| Compound | Space group | Functional | net magnetic moment μ [μB per atom] |
|---|---|---|---|
| ZrTiSi | I4/mmm | DFT (r2SCAN) | 0.00 |
| CuVP$_{2}$S$_{6}$ | P1 | r2SCAN+rVV10 | 0.20 |
| VNi4Cu3 | I4/mmm | DFT (r2SCAN) | 0.00 |
| CrAu$_{6}$In | P4/mmm | DFT (r2SCAN) | 0.00 |
| Hf$_{2}$MnZn | P4/mmm | DFT (r2SCAN) | 0.00 |
| VMoSb$_{4}$ | Cm | DFT (r2SCAN) | 0.00 |
| K3Cu2PdF9 | P4/mmm | r2SCAN+U | 0.00 |
| VRh$_{6}$Zn$_{5}$ | Cmmm | DFT (r2SCAN) | 0.00 |